Calculated properties

HSE06 gives WNb2O6 (C222) a calculated bandgap of 0.00 eV.
LDA predicts that TlKBr2 (R-3m, rhombohedral) has a calculated bandgap of 2.86 eV.
HSE06 gives In3Fe (P4_2/mnm, tetragonal) (same cell size and shape as RuIn3) a calculated bandgap of 0.00 eV.
DD-r²SCANH predicts that Sc2AsSbO8 (Cmmm, orthorhombic) has a calculated bandgap of 3.78 eV.
HSE06 gives UCs2O2Cl4 (C2/m, monoclinic) (+1.5% isotropic strain within the (001) plane) a calculated bandgap of 4.22 eV.
HSE06 predicts that AlB6As7 (R3, rhombohedral) has a calculated bandgap of 1.83 eV.
BLYP gives La2Te2HF (P-6m2, hexagonal) a calculated bandgap of 1.63 eV.
GW (G0W0 from HSE06) gives Ga2Si2O7 (C2/m) a calculated bandgap of 6.94 eV.
TPSS predicts that AuAgPt6 (P4/mmm, tetragonal) has a calculated bandgap of 0.00 eV.
B3PW91 gives C8H6F3NO (P-1, triclinic) (under 1.5 GPa pressure) a calculated bandgap of 4.71 eV.
OFR2 predicts that Mo5Ta3 (Imm2, orthorhombic) (+2% isotropic strain within the (100) plane) has a calculated bandgap of 0.00 eV.
TM predicts that Al2Ru6Ni3Ir (P3m1, trigonal) has a calculated bandgap of 0.00 eV.
HSE06 gives SrTlAlSe4 (P4/nbm) a calculated bandgap of 1.26 eV.
r2SCAN predicts that CrB-type ScSi (Cmcm, orthorhombic) (+2% isotropic strain within the (100) plane) has a calculated bandgap of 0.00 eV. In the lab, unstrained ScSi (Cmcm) shows a band gap of 0 eV (metallic, no gap).
HSEsol+SOC predicts that TaZrMg2N4 (Cmmm, orthorhombic) has a calculated bandgap of 0.00 eV.
DD-r²SCANH gives AlAuMg2Te4 (I-42m, tetragonal) a calculated bandgap of 2.29 eV.
WC predicts that Au2Sr (P6/mmm, hexagonal) (same cell size and shape as BaAu2) has a calculated bandgap of 0.00 eV.
HSE06 predicts that Mn6Ge2P (P-62m, hexagonal) (FM) has a calculated bandgap of 0.00 eV.
HSE06 gives PdLa2As2 (P6_3/mmc, hexagonal) (+2% isotropic strain within the (0001) plane) a calculated bandgap of 0.00 eV.
PBEsol gives PtErSb (P4_2/mmc, tetragonal) a calculated bandgap of 0.00 eV.
PBEsol gives In2SiSTe2 (P3m1) (remark: doubtful: it relaxed to a cell whose proportions differ from the given one's by over 8%) a calculated bandgap of 0.00 eV.
optB88-vdW predicts that Al3PdPt2Hf3 (P-62m, hexagonal) has a calculated bandgap of 0.00 eV.
HSEsol predicts that Mn2HfSb2 (I4/mmm, tetragonal) has a calculated bandgap of 0.00 eV.
HISS+SOC predicts that W2S3Se (R3m, rhombohedral) (R3m ordered phase, 5% dissimilar pairs) has a calculated bandgap of 1.32 eV.